First-principles data

alpha-aluminum(III) oxide, osmium dopant on an aluminum site (OsAl), net spin 1 μB at charge -2 and 0 μB at charge -3
functional: HISS
remark: one charge is never the lowest (negative U); a lower electronic state was found; such values missed their lab check
lattice relaxation energy in charge state -2, starting from the relaxed structure of charge state -3: 3.00 eV
lattice relaxation energy in charge state -3, starting from the relaxed structure of charge state -2: 3.15 eV

O-site F in amorphous In-Zn mixed oxide ([In]:[Zn] = 1:3), at an O site originally bonded to Zn at 1.93 Å, Zn at 1.96 Å, In at 2.17 Å, Zn at 2.19 Å
functional: HISS
remark: a learned potential made the glass; not checked against measurements; one site in one model
trap depth Ec − Et (−/+): -0.68 eV

gas-phase reaction Ta(NMe2)5 → TaH(NMe2)4 + MeN=CH2
functional: ωB97M-V//PBE0-D3(BJ)
remark: not checked against measurements
enthalpy change of the reaction at 298 K: 156.7 kJ/mol
reaction Gibbs free energy at 298 K and 1 bar: 98 kJ/mol
reaction Gibbs free energy at 500 K and 1 bar: 59 kJ/mol
reaction Gibbs free energy at 700 K and 1 bar: 21 kJ/mol

amorphous In-Ga-Zn oxide (In:Ga:Zn = 3:2:1), O atom (neighbours Ga at 1.82 Å (which has 3 O), In at 2.12 Å (5 O), In at 2.24 Å (6 O); 2.9 Å from the defect) at an O vacancy (charge +1; the missing O was bonded to 1 In and 2 Ga; nearest metals Ga at 1.8 Å, Ga at 2.1 Å, In at 2.6 Å, Ga at 3.3 Å and Zn at 3.6 Å)
functional: r²SCAN
remark: not checked against measurements; a learned potential made the glass; it may ionize in a larger cell; this form is never the stable one in HSE06
¹⁷O isotropic hyperfine coupling constant: -56.1 MHz
principal ¹⁷O HFCC (smallest in magnitude): -44.3 MHz
intermediate-magnitude principal component of the oxygen-17 hyperfine interaction: -45.2 MHz
largest-magnitude ¹⁷O A-tensor principal component: -79.0 MHz

(42-63) twin interface in hcp Ru
functional: r²SCAN
remark: this method missed its lab check
grain boundary energy: 2.094 J/m2
excess volume per unit interface area: 0.30 angstrom

MoNiP (P-62m), r2SCAN structure
functional: LAK + Boltzmann transport with a constant mean free path
remark: the same calculation in r2SCAN missed its lab check
Hall carrier density at 295 K from the absolute value of the average Hall coefficient: 1.03 ×10²² cm⁻³
carrier Hall mobility normalised to a mean free path of 1 nm at 295 K: 3.62 cm²/Vs

gas-phase reaction Si(NEt2)4 + HF → SiF(NEt2)3 + HNEt2
functional: r2SCAN-D4//PBE0-D3(BJ)
remark: not checked against measurements
enthalpy change of the reaction at 298 K: -111.5 kJ/mol

H-terminated Si(111) (one H per surface Si atom), etch step (*Si)Ge(OH)3 + HF(g) → *SiH + GeF(OH)3(g) (HF breaking the last Ge-Si back bond), 1.15 nm² cell
functional: HSE06-D3(BJ)//r2SCAN+rVV10
remark: not checked against measurements
ΔE_ads prior to reaction (< 0 when bound): -0.56 eV
reaction energy from separated reactants to separated products: 0.17 eV
E(adsorbed products) − E(separated reactants): -0.13 eV
desorption energy E_des of the volatile product: 0.31 eV

Y-for-Hf substitution at the (010)-plane 180° ferroelectric domain wall in o-phase (Pca2_1) Hf0.5Zr0.5O2, with the tetragonal pattern reversed and the polar layers in register, which is locally Pbca, cations ordered in planes that alternate along c, at +1% biaxial strain across the polar axis, charge -1, defect at (0, 0, 0) of the non-polar parent's cell, one defect per 53 Å² of wall
functional: r2SCAN+rVV10
shortest bond length of Y at its most favourable position at the domain wall: 2.18 angstrom
QB(Y), lowest-energy site at the wall: 2.25 e
shortest bond length of Y in the energetically favoured domain: 2.17 angstrom
Bader charge on Y in the energetically favoured domain: 2.25 e

monoclinic zirconium(IV) oxide, Va_{Zr}-mediated Sn_{Zr} diffusion, path: the lowest for long-range travel along one line, charge -4
functional: HSE06
remark: a rival form or path lies close; not checked against measurements
ΔP_min, lowest principal value of the transition-state elastic dipole tensor less the orientational average of the ground-state one (P > 0 for expansion): -10.4 eV
middle principal value of the elastic dipole difference between the transition state and the orientational average of the ground state, positive for expansion: 3.9 eV
ΔP_max, largest principal elastic dipole of the transition state after subtracting the orientation-averaged ground-state dipole (positive for dilatation of the crystal): 8.4 eV

the gas-phase dissociative ionization e⁻ + PtOBr → PtO⁺ + Br + 2 e⁻
functional: CCSD(T)//ωB97X-D3(BJ)
remark: not checked against measurements; some of this molecule's thresholds have a large triples correction; a ground state's spin is unsure
thermochemical threshold at 0 K: 12.72 eV

gas-phase dissociation GaMe2(NH3) → GaMe(NH3) + CH3
functional: ωB97M-V//ωB97X-D3(BJ)
remark: not checked against measurements
bond dissociation energy (BDE) at 0 K: 1.60 eV

B in place of one Ir atom 4.6 Å below the stepped Ir(211) surface, B relaxes off the site
functional: rev-vdW-DF2
B height above the topmost atoms of the clean surface: -5.59 angstrom
off-site displacement of B: 1.21 angstrom
d_min(B–Ir): 2.07 angstrom
partial charge on B from Bader analysis: 0.42 e
largest shift in a host atom's position: 0.06 angstrom

amorphous In-Ga-Zn-O (In:Ga:Zn = 2:1:1), Ga atom (neighbours O at 1.83, 1.84, 1.89, 2.02 and 2.25 Å; nearest metal Zn at 2.96 Å), defect-free, quenched sample 6
functional: LAK ΔSCF on r2SCAN geometries
remark: not checked against measurements; a learned potential made the glass
Ga 2p core-level shift (CLS) from the mean Ga binding energy in the pristine film: -0.25 eV

polar orthorhombic (Pca21) ZrO2 with Lu on 12.5% of the cation sites and Nb on 12.5% of the cation sites, stress-free, one quasi-random Zr24Lu4Nb4O64 cell
functional: PBEsol
remark: not checked against measurements
BH: 191 GPa
VRH shear modulus: 98 GPa

(Al, Ta) co-doped monoclinic Hf0.5Zr0.5O2 (P21/c) with 3.12% Al and 3.12% Ta on the cation sites, stress-free, one quasi-random Hf15Zr15AlTaO64 cell
functional: HSE06
remark: not checked against measurements
direction-averaged optical permittivity: 4.39

cubic boron nitride, nickel at an interstitial site (Ni_{i}), charge +2, 2 unpaired electrons
functional: PBEsol
Ni-B bond length (4 nearest B atoms): 1.79 angstrom
Ni-N bond length (6 nearest N atoms): 1.90 angstrom

second intermediate in the aqueous cleavage of the Si-O bond of Si(OH)F2-OSiH3 (a cluster model of SiO2) by water (helped by H3PO4), 3 further explicit waters, etchant at 1 mol/L, associative path; at this point: adduct
functional: B3LYP-D4/C-PCM
Si–O(leaving group) distance: 1.748 angstrom

reaction Rh(cod)* + O* → Rh* + cyclo[CH(O)CH2CH2CHCHCH2CH2CH]* on Rh(211), cod: 1,5-cyclooctadiene
functional: optB88-vdW//rev-vdW-DF2
remark: the same calculation in rev-vdW-DF2 missed its lab check; the saddle has no imaginary mode on a rigid slab; the saddle is only one stage's, and another may be higher; DFT didn't follow the whole path
Ea relative to separately adsorbed reactants: 2.67 eV

amorphous HfO2 surface bearing 6.7 OH groups per nm², reaction O-H* + MoO2Cl2 → O-MoO2Cl* + HCl at a full inhibitor layer of ethanol (bound by EtOH + OH* → C2H5O* + H2O; 5.9 per nm²), 1.19 nm² cell, gas at 10 Pa
functional: transition-state theory on r2SCAN+rVV10
remark: not checked against measurements; a surface atom is drawn up, over an unknown barrier; from a constrained structure, not a true saddle; one patch of a glass that a learned potential made; the separated products may be too high; the true top may be higher; with estimated vibrations
base-10 logarithm of the per-site net rate in s⁻¹ at 250 °C, assuming no competing reactions: -5.6
base-10 logarithm of the per-site net rate in s⁻¹ at 400 °C, assuming no competing reactions: -4.5
base-10 logarithm of the per-site net rate in s⁻¹ at 550 °C, assuming no competing reactions: -3.8

Ir(111)/Si-terminated 3C-SiC(111) coincidence interface containing O, one solute atom per 0.77 nm², matched at 4:3 surface cells, rotated by 30°, SiC strained by 1.9% and 1.9%
functional: r²SCAN
remark: not checked against measurements; an idealized interface, with no sites tried inside the SiC; the conductor would break within itself first
solute segregation energy to the free Ir fracture surface relative to a substitutional site in bulk Ir (negative if bound): -3.75 eV

gas-phase dissociative ionization e⁻ + ZnMe(OMe) → ZnMe⁺ + OCH3 + 2 e⁻
functional: r2SCAN-D4//ωB97X-D3(BJ)
remark: not checked against measurements
thermochemical threshold at 0 K: 10.96 eV

single Ir atom on unsupported 1H-phase MoTe2 monolayer with one Mo atom removed, where it lands
functional: r2SCAN+rVV10
net atomic charge of Ir from Bader analysis: -0.43 e
m_Hirshfeld(Ir): 0.01 μ_B
spin moment of the whole cell (N↑ − N↓): 1 μ_B
minimum Ir–Te separation: 2.45 angstrom

gas-phase reaction IrCp(CO)2 → IrCp(CO) + CO
functional: optB88-vdW//PBE0-D3(BJ)
remark: not checked against measurements; a ground state's spin is unsure
molar reaction enthalpy at 298 K: 293.5 kJ/mol